Simulation summary

formula  space group  system  theory  remark  result
4H-SiC  -  ruthenium dopant on a silicon site, 4H, hexagonal Si site, charge state +1, 1 unpaired electron, defect concentration 1×10²⁰ cm⁻³, free-carrier scattering neglected  HSE06 (partly with r2SCAN force constants) + T-matrix and Boltzmann transport  the same calculation in r2SCAN missed its lab check on dopants that give free carriers; leaves out scattering by the defect's spin or reorientation; rough, as its electronic state depends on the k-points; the force constants are rough  mean phonon-defect scattering rate from the mass change alone (2 THz) 0.59 ns⁻¹; mean phonon-defect scattering rate from the mass change alone (3 THz) 4.2 ns⁻¹; mean phonon-defect scattering rate from the mass change alone (4 THz) 24 ns⁻¹; mean phonon-defect scattering rate from the mass change alone (6 THz) 350 ns⁻¹; mean phonon-defect scattering rate from the mass change alone (8 THz) 89 ns⁻¹; mean phonon-defect scattering rate from the mass change alone (12 THz) 63 ns⁻¹
amorphous indium-gallium oxide (1:2 In:Ga)  -  O atom (bonded to 2 In and 1 Ga; 3.12 Å from the defect) at an O vacancy (charge +2; the missing O was bonded to 2 In and 1 Ga; nearest metals Ga at 2.1 Å, In at 2.2 Å, In at 2.4 Å, Ga at 2.9 Å and Ga at 3.4 Å)  DFT (r2SCAN)  such values missed their lab check; a learned potential made the glass  quadrupole coupling C_Q of ¹⁷O 4.08 MHz; field-gradient asymmetry η 0.34
HfZrO4  Pc  N on O's site next to W on Hf's site, an ordered alloy, in its lowest form at each charge  hybrid DFT (HSE06)  the supercell may bias an open shell's anisotropy; not checked against measurements  change in formation energy at a hydrostatic volume change of -1.5% (charge 0) 30 meV; change in formation energy at a hydrostatic volume change of +1.5% (charge 0) -42 meV; change in formation energy at -2% biaxial strain in the (001) plane (charge 0) 39 meV; change in formation energy at +2% biaxial strain in the (001) plane (charge 0) -122 meV; change in formation energy at -1% strain under uniaxial stress along [100] (charge 0) 52 meV; change in formation energy at +1% strain under uniaxial stress along [100] (charge 0) -62 meV
Zn2SnO4 (P4122) doped with 1.5×10^21 cm^-3 Ge on Zn sites (6.25% substitution)  -  periodic array of neutral dopants, site beside 4 O, at the undoped r2SCAN lattice, site symmetry 2  DFT (r2SCAN)  not checked against measurements; another form is close in energy, and other methods may prefer it  lattice strain along c if the cell were freed 0.481 %; lattice strain perpendicular to c if the cell were freed 0.413 %; linear lattice strain per dopant density 2.82 Å³; theoretical change in the band gap from the dopants' lattice strain alone -0.056 eV
non-crystalline In–Ga–Zn oxide with [In]:[Ga]:[Zn] = 5:1:3  -  O atom (bonded to 1 In and 3 Zn; 3.36 Å from the defect) at interstitial H (charge -1; as H on metal; nearest metals Zn at 1.7 Å, Zn at 1.9 Å, In at 2.3 Å, Ga at 2.4 Å and Zn at 3.1 Å)  DFT (r2SCAN)  such values missed their lab check; a learned potential made the glass; usually not the lowest form at this charge  quadrupole coupling C_Q of ¹⁷O 3.79 MHz; field-gradient asymmetry η 0.47
AlN  -  zinc dopant on an aluminum site next to a carbon dopant on a nitrogen site, charge -1, spin 1/2, about C3v symmetry, nucleus: Zn with 3 N at 2.00 Å and 1 C at 2.12 Å, part of the defect, 2.12 Å from the atom with the most spin  DD-PBE0 on HSE06 geometries  -  quadrupole coupling eQVzz/h of ⁶⁷Zn 30.4 MHz; net spin on the atom (in its Voronoi cell) 0.107 electrons
α-cristobalite SiO2(101) surface with 4.9 single silanol groups per nm²  -  C atom (in a molecule with no bond to the surface; bonded to 3 H and C; one of 2 alike) of intact adsorbed SiH3(NEt2), areal coverage of 0.61 per square nanometer  HSE06 ΔSCF on r2SCAN+rVV10 geometries  its lab check passed, but had no case like this  core-level C 1s binding energy (from the vacuum level of the adsorbate-free surface, calibrated to one measured line) 290.39 eV
N dangling bond back-bonded to two Si with H added, near the interface of Si3N4 with the polar faces of Al0.25Ga0.75N  -  within amorphous Si3N4, 2.8 Å from interface 1 (Al0.25Ga0.75N (0001), metal face, against Si3N4)  TASK  one site in one model; one charge is only metastable; the glass itself may hold the carrier; a lower structure may be missing; the carrier is trapped on other atoms nearby; the same calculation in HSE06 missed its lab check  transition level above valence band of Al0.25Ga0.75N (+1/0) 0.31 eV
amorphous Al2O3 film on amorphous SiO2  -  O atom (bonded to 1 Si at 1.63 Å and 1 Al at 1.69 Å with an angle of 124°; 4.7 Å from the defect's centre; 0.8 Å into the amorphous SiO2 from the interface) at interstitial H (charge -1; 2.2 Å into the amorphous Al2O3 from the interface) in a stack  HSE06 ΔSCF  atoms' shifts narrowly missed their lab check; one small model of the interface; includes a wider rearrangement of the stack; includes this model's interface dipole  core-level O 1s binding-energy shift (relative to the mean line inside the amorphous Al2O3 without the defect) -0.34 eV
NiSi2  -  open [11-2] step on the (111) surface, CaF2-type, no reconstruction, step one layer high  DFT (PBEsol)  not checked against measurements; not resolved from the numerical error  step-step repulsion coefficient A (in an energy per length of A/w² for terraces of width w) 8 meV Å
amorphous InGaZnO4 of low density (4.75 g/cm³)  -  In atom (neighbours O at 2.10, 2.11 and 2.19 Å; nearest metal Ga at 3.35 Å; 2.1 Å from the defect) with the most spin in its sphere at an O vacancy holding one H (charge 0; as H on metal; the missing O was bonded to 2 In and 1 Zn; nearest metals In at 2.1 Å, Zn at 2.2 Å, In at 2.4 Å, Ga at 3.1 Å and Ga at 3.8 Å)  HSE06 on r2SCAN geometries  not checked against measurements; a learned potential made the glass; it may ionize in a larger cell; this method's Ga and In couplings were 30 to 70% too small in two measured radicals; the isotropic part lacks core polarization; this form is never the stable one in HSE06  isotropic ¹¹⁵In hyperfine coupling 7205 MHz; principal ¹¹⁵In hyperfine value (smallest in size) 7122 MHz; principal ¹¹⁵In hyperfine value (middle in size) 7127 MHz; principal ¹¹⁵In hyperfine value (largest in size) 7367 MHz
Ge on Ga's site with added H near the interface of SiO2 on the polar faces of GaN  -  3.2 Å from the SiO2/Ga-face GaN(0001) interface (interface 1), on the GaN side  HISS  one site in one model; not checked against measurements  binding energy (positive if bound) relative to a free H atom (charge +1 before and after) 0.68 eV; binding energy (positive if bound) relative to a free H atom (charge 0 before and after) 0.27 eV; binding energy (positive if bound) relative to a free H atom (Fermi level at the VBM of GaN) 3.55 eV; binding energy (positive if bound) relative to a free H atom (Fermi level at mid-gap of GaN) 1.53 eV; binding energy (positive if bound) relative to a free H atom (Fermi level at the CBM of GaN) 0.27 eV
HfO2(-111) (monoclinic, hydroxylated, terminal OH 2.3/nm², bridging OH 2.3/nm²)  -  band of the bend of OH bonded to two Hf (the higher in wavenumber of 2 such; 2 modes per cell) at the reacting site before the step O-H* + MoF6 → O-MoF5* + HF, 1.3 nm² surface cell  rev-vdW-DF2  not checked against measurements; other bonds also changed, which the equation doesn't show  infrared intensity (per cell, field normal to the surface) 1.4 km/mol
the reaction CH2CH2NCH2* → C2H4* + CH2N* on Al-terminated Ni2Al3(10-11)  -  -  RPBE//rev-vdW-DF2  -  activation barrier from the adsorbed reactant 0.92 eV
a single Mn adatom on Cu(110) under 3% of biaxial compression  -  -  r2SCAN+rVV10  -  distance to the nearest Cu atom (at the easiest hop's saddle) 2.38 Å; height above the clean surface's outermost atom (at the easiest hop's saddle) 1.32 Å; Bader charge (at the easiest hop's saddle) 0.59 e; magnitude of its Hirshfeld spin moment (at the easiest hop's saddle) 4.69 μB
an O vacancy holding one H in amorphous Sn-Zn oxide (Sn:Zn = 1:1)  -  12 sampled sites that can trap electrons, Fermi level at the conduction band minimum  DFT (r2SCAN)  a learned potential made the glass; not checked against measurements  share of sites whose stable charge is +1 92 %; share of sites whose stable charge is -1 8 %
gaseous TeCl  -  name: tellurium monochloride  binary-encounter-Bethe (BEB) theory on G0W0 levels//ωB97X-D3(BJ)  not checked against measurements  electron energy at the peak of the ionization cross section 56 eV
HCl adsorbed on Al-terminated Al3Ti(110) precovered with 11.4 Cl per nm²  -  1.4 nm² cell  rev-vdW-DF2  the surface itself rearranges; the layer rearranges into a lower form than its reference; an adsorbed state may be short-lived; the layer has a lower arrangement that the search missed; may include a further rebuilding of the surface  net Bader charge on the adsorbate -0.02 e; work function change on adsorption 0.14 eV; highest harmonic wavenumber of the adsorbate 2663 cm-1
gas-phase metathesis IrCl(CO)3 + Al(N(CH3)2)3 → Ir(N(CH3)2)(CO)3 + Al(N(CH3)2)2Cl  -  -  ωB97M-V//ωB97X-D3(BJ)  not checked against measurements  reaction enthalpy at 298 K 20.4 kJ/mol; Gibbs energy of reaction at 100 °C and 1 bar 16.7 kJ/mol; Gibbs energy of reaction at 200 °C and 1 bar 15.7 kJ/mol; Gibbs energy of reaction at 300 °C and 1 bar 14.8 kJ/mol; Gibbs energy of reaction at 400 °C and 1 bar 13.8 kJ/mol
reaction Hf(N(CH3)2)4(NH)* → Hf(N(CH3)2)3(NH)* + N(CH3)2* on Hf/N-terminated HfN(100)  -  -  rev-vdW-DF2  this method missed its lab check  activation barrier from the adsorbed reactant 0.61 eV
association complex formed by GaH2(C2H5) and AlH3 in the gas phase before they exchange ligands to yield GaH3 and AlH2(C2H5)  -  singlet spin state  ωB97X-D3(BJ)  -  Ga-C distance (bond that the reaction breaks) 1.96 Å; Ga-C Mayer bond order (bond that the reaction breaks) 1.03; Al-H distance (bond that the reaction breaks) 1.74 Å; Al-H Mayer bond order (bond that the reaction breaks) 0.50; Ga-H distance (bond that the reaction forms) 1.76 Å; Ga-H Mayer bond order (bond that the reaction forms) 0.44
non-crystalline In–Ga–Zn oxide with [In]:[Ga]:[Zn] = 3:1:1  -  H atom (neighbours Zn at 1.63 Å (which has 3 O), In at 1.87 Å (5 O), In at 2.29 Å (5 O); nearest O at 2.44 and 2.55 Å) at interstitial H (charge -1; as H on metal; nearest metals Zn at 1.6 Å, In at 1.9 Å, In at 2.3 Å, Zn at 3.0 Å and Zn at 3.5 Å)  LAK on r2SCAN geometries  such values missed their lab check, which had only other elements; a learned potential made the glass; usually not the lowest form at this charge  quadrupole coupling C_Q of ²H 0.068 MHz; field-gradient asymmetry η 0.54
AlH2(iPr-amd) adsorbed on Al/Cu-terminated η2-CuAl(001) (axes b < c < a)  -  iPr-amd: N,N'-diisopropylacetamidinate  rev-vdW-DF2  -  longest Al-N bond length within the adsorbate 2.07 Å; longest C-N bond length within the adsorbate 1.50 Å; longest Al-H bond length within the adsorbate 1.75 Å
IrO2  P4_2/mnm, no. 136  argon interstitial, most favorable position, Ar surrounded by 6 O and 6 Ir atoms  DFT (r2SCAN)  -  vibrational energy ħω of Ar in the fixed host (lowest of three modes) 29 meV; vibrational energy ħω of Ar in the fixed host (middle of three modes) 45 meV; vibrational energy ħω of Ar in the fixed host (highest of three modes) 54 meV